Computed values

inverse spinel MgIn2S4 (Imma) by r²SCAN -> effective mass of electrons 0.17 mₑ
LiCrTe2 (P-3m1) by r2SCAN+rVV10 -> effective mass of electrons 1.04 mₑ
α-Cr2O3 by r2SCAN+U -> effective mass of electrons 2.86 mₑ
CaGeSe2 (Pm) by r2SCAN+rVV10 -> effective mass of electrons 0.31 mₑ
Ba4Cd2SbAs3 (Cm) by r2SCAN+rVV10 -> effective mass of electrons 0.21 mₑ
LiLuPdSn (F-43m) by r2SCAN+rVV10 -> effective mass of electrons 0.56 mₑ
LiBiTe2 (P-3m1) by r²SCAN -> effective mass of electrons 0.19 mₑ
ZnBeSe2 (I-42d) by r²SCAN -> effective mass of electrons 0.22 mₑ
CuAl5Se8 (F-43m) by r²SCAN -> effective mass of electrons 0.19 mₑ
Rb4PdS (I4_1/amd) by r2SCAN+rVV10 -> effective mass of electrons 0.58 mₑ
Ga3Te4Cl (P2_1/m) by r2SCAN+rVV10 -> effective mass of electrons 0.18 mₑ
GaSn2I5 (I4/mcm) by r2SCAN+rVV10 -> effective mass of electrons 0.33 mₑ